With r²SCAN+rVV10, we obtain for a film of cubic InP(110) on cubic BaZrO<sub>3</sub>(110) a work of separation of 1.24 J/m², a shortest distance across of 2.18 Å and an interface dipole of 1.27 eV.

Calculations on β-Al<sub>0.25</sub>In<sub>0.25</sub>Ga<sub>1.5</sub>O<sub>3</sub>/β-Al<sub>1.5</sub>In<sub>0.5</sub>O<sub>3</sub> grown on β-Al<sub>0.5</sub>In<sub>0.5</sub>GaO<sub>3</sub>(010) with a dielectric-dependent hybrid + spin-orbit coupling yield an electron barrier from the first layer into the second of 0.827 eV, a calculated first layer's gap of 4.86 eV and a calculated second layer's gap of 5.94 eV.